Task: estimate the rev-vdW-DF2 result for Ru(chd)(CO)3 adsorbed on Al-terminated RuAl(100) precovered with 16.1 H per nm² (1.61 nm² cell, chd: 1,3-cyclohexadiene).
Answer: nearest-neighbour Ru_ads–Al_surf distance 2.95 Å, nearest-neighbour C_ads–Al_surf distance 2.03 Å, nearest-neighbour O_ads–Al_surf distance 1.87 Å, maximum Ru–C bond distance in the adsorbate 2.27 Å, maximum C-C bond length within the adsorbate 1.53 Å and maximum C–O bond distance in the adsorbate 1.30 Å